methylated amorphous SiO2 (a model of SiOCH), with 2.8 Si-CH3 and 1.4 OH per nm², carrying the product of O-H* + Ru(tmm)(CO)3 → O-Ru(CO)3(tmm·H)*, reaction Ru(CO)3(tmm·H)* + H2 → RuH(CO)3(tmm·H)* + H* (with that H on an atom that held the fragment), 1.45 nm² cell
functional: HSE06-D3(BJ)//r2SCAN+rVV10
remark: not checked against measurements; one patch of a glass that a learned potential made; the precursor's own reaction is doubtful; the reference surface relaxed to a lower form; the slab may have a lower form; the surface rearranged as it relaxed
TS energy relative to separated reactants: 1.16 eV
ΔEr for forming the adsorbed products from the non-interacting reactants: 0.07 eV

bare (110) face of tungsten, reaction [S]* + SiH(NMe2)3 → NMe2* + [S]SiH(NMe2)2* (SiH(NMe2)3 = tris(dimethylamino)silane) at a full inhibitor layer of butanethiol (bound by BuSH → C4H9* + S* + ½ H2; 2.7 per nm²), 1.48 nm² cell
functional: r2SCAN+rVV10
remark: not checked against measurements; an unconfirmed saddle
TS energy relative to separated reactants: 2.30 eV
activation barrier relative to the adsorbed state: 3.17 eV

clean (110)-oriented NiAl surface, reaction [C6H6N]* + Hf(NMe2)4 → NMe2* + [C6H6N]Hf(NMe2)3 (Hf(NMe2)4 = tetrakis(dimethylamido)hafnium) at a full inhibitor layer of aniline (bound by aniline → C6H6N* + ½ H2; 4.3 per nm²), 0.92 nm² cell
functional: r2SCAN+rVV10
remark: not checked against measurements; an inhibitor lifts off the surface, over an unknown barrier; from a constrained structure, not a true saddle; its electronic state is in doubt
TS energy relative to separated reactants: 3.79 eV
activation barrier relative to the adsorbed state: 4.56 eV

bare (110) face of molybdenum, reaction MoO2Cl2 → MoO2Cl* + Cl* at a full inhibitor layer of butylamine (bound by BuNH2 → C4H10N* + ½ H2; 5.9 per nm²), 1.54 nm² cell
functional: rev-vdW-DF2//r2SCAN+rVV10
remark: not checked against measurements; the inhibitors move aside, over an unknown barrier; the top may be a constrained point on the way into the layer
TS energy relative to separated reactants: 1.71 eV

amorphous Si2N2O slab bearing NH2 (1.7 nm⁻²), OH (3.4 nm⁻²) and NH (3.4 nm⁻²), reaction MoF6 → MoF5* + F* (opening one of the surface's Si-N bonds), 1.18 nm² cell
functional: HSE06-D3(BJ)//r2SCAN+rVV10
remark: r2SCAN+rVV10 missed its lab check on barriers; a higher saddle may lie on the way; its edge-sharing tetrahedra may be unusually reactive; one patch of a glass that a learned potential made; the slab has a lower form
TS energy relative to separated reactants: 0.47 eV

amorphous HfO2 with 6.7 OH per nm², reaction Hf(NMe2)4 → HfC8H24N4(H)* (in which the surface's O-H bond parts, with what it took from the surface in brackets; Hf(NMe2)4 = tetrakis(dimethylamido)hafnium) at a full inhibitor layer of benzenethiol (bound by PhSH + OH* → C6H5S* + H2O; 4.2 per nm²), less one molecule per cell,, 1.19 nm² cell
functional: ωB97M-V//r2SCAN+rVV10
remark: not checked against measurements; an unconfirmed saddle; one patch of a glass that a learned potential made
TS energy relative to separated reactants: -1.01 eV
activation barrier relative to the adsorbed state: 0.06 eV
ΔETS = ETS(with inhibitor) − ETS(without inhibitor), best site on each surface: 1.64 eV

a-Al2O3, reaction Al-O + CH3OH → Al-OCH3 + H-O of one molecule with one Al-O bond, at one 2.08 Å bond picked for a low transition state, with the attacked Al bonded to 5 O, and the leaving O to 3 Al at angles of 88° and 125° to the bond
functional: r2SCAN on r2SCAN+rVV10 geometries
remark: barely checked against measurements; a learned potential made the glass; other bonds change too; probably about 0.2 eV too low, to judge by coupled cluster on molecules; the search is unsure in glasses with a metal; the attacked bond doesn't fully break; a higher saddle may lie on the way
TS energy (relative to the isolated molecule and bare glass): 1.59 eV

a-AlN, reaction Al-N + H2 → Al-H + H-N of one molecule with one Al-N bond, lowest found in a search over such bonds
functional: rev-vdW-DF2 on r2SCAN+rVV10 geometries
remark: barely checked against measurements; a learned potential made the glass; probably about 0.2 eV too low, to judge by coupled cluster on molecules; the search is unsure in glasses with a metal; the molecule may have easier ways to react
TS energy (relative to the isolated molecule and bare glass): 0.84 eV

a-GeSe2, reaction Se-Se + HF → Se-F + H-Se of one molecule with one Se-Se bond, at one 2.41 Å bond picked for a low transition state and for a low product, with the attacked Se bonded to 1 Ge and 1 Se, and the leaving Se to 1 Ge and 1 Se at an angle of 86° to the bond
functional: rev-vdW-DF2 on r2SCAN+rVV10 geometries
remark: barely checked against measurements; a learned potential made the glass; probably about 0.2 eV too low, to judge by coupled cluster on molecules
TS energy (relative to the isolated molecule and bare glass): 0.81 eV
reaction barrier measured from the molecule's most stable state beside the bond: 1.32 eV

amorphous Si3N4 with 4.3 NH2 and 4.3 NH per nm², reaction Mo(PhEt)2 → Mo(PhEt)* + PhEt (Mo(PhEt)2 = bis(ethylbenzene)molybdenum) at a full inhibitor layer of acetylacetone (enol) (bound by Hacac + NH2* → C5H7O2* + NH3; 3.4 per nm²), less one molecule per cell,, 1.16 nm² cell
functional: rev-vdW-DF2//r2SCAN+rVV10
remark: not checked against measurements; from a constrained structure, not a true saddle; its edge-sharing tetrahedra may be unusually reactive; one patch of a glass that a learned potential made; the slab has a lower form; the true top may be higher
TS energy relative to separated reactants: 2.62 eV
ΔETS = ETS(with inhibitor) − ETS(without inhibitor), best site on each surface: 1.74 eV

amorphous hydrogenated silicon nitride (SiN:H) with 20 atomic percent hydrogen (simulation cell Si44N62H26), reaction Si-H + H2 → Si-H + H2 of one molecule with one Si-H bond, at one 1.47 Å bond picked for a low product, with the attacked Si bonded to 1 H and 3 N, and the leaving H to 1 Si
functional: rev-vdW-DF2 on r2SCAN+rVV10 geometries
remark: barely checked against measurements; the glass is a bond-switching model; other bonds change too; probably about 0.2 eV too low, to judge by coupled cluster on molecules
TS energy (relative to the isolated molecule and bare glass): 2.42 eV
reaction barrier measured from the molecule's most stable state beside the bond: 2.60 eV

a-TiO2 with a surface OH coverage of 4.1 per nm², reaction [C5H6N]* + Ru(tmm)(CO)3 → [C5H6N]Ru(tmm)(CO)2* + CO (Ru(tmm)(CO)3 = tricarbonyl(trimethylenemethane)ruthenium) at a full inhibitor layer of pyridine (bound by pyridine + H* → C5H6N*; 1.4 per nm²), 1.46 nm² cell
functional: optB88-vdW//r2SCAN+rVV10
remark: not checked against measurements; from a constrained structure, not a true saddle; one patch of a glass that a learned potential made; the reference layer relaxed to a lower form
TS energy relative to separated reactants: 1.58 eV
activation barrier relative to the adsorbed state: 2.44 eV